Simulation summary

At the RPBE level, a film, in (10-10) orientation, of boron phosphide (slab thickness of about 8 Å) shows an E_vac − E_CBM of 4.3 eV.
According to DFT-PBE, a (100) slab of orthorhombic CoFeMn [Fmm2] (4.1 Å thick film) (remark: doubtful: it includes the strain energy of another functional's geometry) has a surface energy σ of 2.5 J/m².
At the DFT-PBEsol level, monoclinic CdMg2O4Zn [Pm] shows a formation enthalpy of -2.0 eV per atom.
According to DFT-PBEsol, a (110) slab of tetragonal PbS2Sn [P4/mmm] (8.8 Å thick film) has an E_vac − E_CBM of 3.6 eV.
According to DFT-PBEsol, the (100) surface of rutile TiO2 [P42/mnm] (9.2 Å film) has a surface energy σ of 0.8 J/m². In experiments on TiO2 (rutile, P42/mnm), the mean surface energy is 2.2 J/m² (calorimetry).
At the PBEsol+D3(BJ) level, a (11-20) slab of rhombohedral MgS5Zn4 [R3m] (7.6 Å thick film) shows an E_vac − E_CBM of 3.1 eV.
At the DFT-PBEsol level, a neutral O vacancy (site 5 of 6) in Ga3AlO6 [Cm] (30-atom cell, from the pure elements) shows a formation enthalpy of 4.4 eV.
According to DFT (LDA), SiGe5N8 [Pm] (remark: doubtful: it includes the strain energy of another functional's geometry) has a formation enthalpy of -0.6 eV per atom.
At the DFT-PBEsol level, a neutral Al vacancy in jadeite (NaAlSi2O6) [C2/c] (40-atom cell) shows a mean outward NN displacement Δr around the defect of 0.166 Å and a max. displacement of host atoms of 0.274 Å.
According to r²SCAN+D3(BJ), a 2D sheet of monoclinic MoS2Te2W [Cm] (2L) (remark: doubtful) has an E_vac − E_CBM of 3.3 eV.
According to DFT-r2SCAN, YSc2AlN4 [Pmm2] (remark: doubtful: the cell and its end members may not have kept one structure) has a mixing enthalpy with respect to Pmmm YSc3N4 and Pmmm YAl3N4 of 75.49 meV per atom.
At the PET-OMat-S+D3(BJ) (machine-learned potential) level, a neutral Se-on-S antisite defect in trigonal SSeW [P-3m1] (relative to the pure elements, supercell of 24 atoms) shows a formation enthalpy of 0.6 eV.